DFT results

Crystal; Space group; Case; Functional; Result
Rh2CuSb; I4/mmm, No. 139; -; r²SCAN+rVV10; V/N 14 Å³ per atom
CuCd2GaS4; I-42m; neutral Cd vacancy, Cd-rich; r²SCAN; formation energy E_f 2.4 eV